Computed values

Crystal; Symmetry; Case; Method; Work function φ [eV]
(001) La₄GeSe₃ surface; No. 139; outermost layer La₂Se₂, subsurface La₂GeSe; r2SCAN+rVV10; 2.41
Zr3Pd2PtIn3; P-62m; (10-10) surface, ending in ZrPtIn over In; r²SCAN; 4.21
(10-11) hexagonal BaVS₃ surface; -; outermost layer a half layer of S, subsurface V; r²SCAN; 5.73
(100) Li₂PtSb surface; No. 216; outermost layer a half layer of LiSb, subsurface LiPt; r²SCAN; 3.85
(100) Y₃Co₂Ge₄ surface; No. 12; outermost layer Y, subsurface Ge; r²SCAN; 3.11
FeCo3Ga2; P4/mmm; (100) surface, ending in half a plane of FeGa2 over 3 Co; r²SCAN; 4.27
(103) PrNi₂Ge₂ surface; No. 139; outermost layer Ni, subsurface Ge; r²SCAN; 3.97
(111) double perovskite LiBa₂OsO₆ surface; -; outermost layer BaO₃, subsurface Os; r²SCAN; 3.61
Li3Al2; R-3m; (0001) surface, ending in Li over Al; r²SCAN; 2.67
(0001) InP₃ surface; No. 166; outermost layer In, subsurface 3 P; r²SCAN; 5.31
(110) YPd₂In surface; No. 225; outermost layer YPd₂In, subsurface YPd₂In; r²SCAN; 3.61
(10-11) C14 YMg₂ surface; No. 194; outermost layer 2 Mg, subsurface Mg; r²SCAN; 3.62